| Crystal | Space group | Theory | Energy of formation [eV per atom] |
|---|---|---|---|
| Ba2ZnZrS5 | Cm, #8 | r2SCAN meta-GGA | -1.89 |
| Ba4CuO4 | R-3m, #166 | r2SCAN meta-GGA | -2.25 |
| YThAu2AlSn | P-4m2, #115 | HSEsol | -0.81 |
| CaPtH6 | R-3m, #166 | r2SCAN meta-GGA | -0.46 |